DFT results

With PBEsol+DMFT, we obtain for MoSi2 (molybdenum disilicide) in P6422, no. 181 (keeping the TaSi2 lattice) a largest long-lived d-shell local moment in the paramagnetic state of 0.055 μ_B and a largest equal-time local magnetic moment of any d shell of 1.699 μ_B.

Calculations on Co4FeNi8 in C2/m, no. 12 with PBEsol+DMFT yield a largest long-lived d-shell local moment in the paramagnetic state of 2.213 μ_B and a largest equal-time local magnetic moment of any d shell of 2.568 μ_B.

Calculations on MoPd3Si5 in P3m1, no. 156 with PBEsol+DMFT yield a largest long-lived d-shell local moment in the paramagnetic state of 0.297 μ_B, a largest equal-time local magnetic moment of any d shell of 1.842 μ_B and a m*/m_band of 1.130.

Calculations on Co2In in P63/mmc, no. 194 with PBEsol+DMFT yield a largest long-lived d-shell local moment in the paramagnetic state of 1.388 μ_B, a largest equal-time local magnetic moment of any d shell of 1.767 μ_B and a m*/m_band of 4.640.